First-principles data

| Formula | Space group | System | Method | Remark | Result | experiment |
|---|---|---|---|---|---|---|
| C4Ge4Si6SnTa | #38 | - | HSE06 hybrid DFT | - | calculated band gap 0.00 eV | - |
| MgAgCd2Te4 | Ama2 | on the lattice of MgAgZn2Te4 | HSEsol | - | density of states within about 0.4 eV of the Fermi level 0.324 states/eV per atom | - |
| In5MnYb | #123 | - | MACE-MPA-0 (machine-learned potential) | - | volume 24.2 Å³ per atom | - |
| HfPbSe3 | #221 | - | HSE06 hybrid DFT | - | formation energy -0.82 eV per atom | - |
| cadmium silicon diphosphide | #122 | -1.5% biaxial strain in the (001) plane | TASK | - | calculated smallest direct gap 2.271 eV | unstrained CdSiP2 (chalcopyrite, I-42d): smallest direct gap = 2.71 eV (90 K, thermoreflectance) |
| In8Zn | #139 | - | SevenNet-l3i5 (machine-learned potential) | without LO-TO splitting | highest zone-center phonon frequency 75 cm⁻¹ | - |
| C3Nb2V2 | #12 | - | GAM | doubtful: it includes the strain energy of another functional's geometry | formation energy -0.08 eV per atom | - |
| Pd2Pb | P63/mmc | +1% biaxial strain in the (0001) plane | r2SCAN meta-GGA | doubtful: the average over energy may be far from the value at the Fermi level itself, and can even change the other way | density of states within about 0.2 eV of the Fermi level 0.473 states/eV per atom | - |